When a two-dimensional crystal of W₃Mo₂S₅Se₅ (space group Cm) (1 layer) is calculated with r2SCAN+D3(BJ)-ATM (remark: doubtful), the CBM depth below vacuum is 3.89 eV.